[GGA-PBEsol] orthorhombic Au7ZnIn2Sb2 in Fmmm, Pt dopant on an Au site (Pt_{Au}) (6-fold site), 1 in 14 (remark: doubtful: it relaxed to a cell whose proportions differ from the given one's by over 8%): substitution energy = -0.6 eV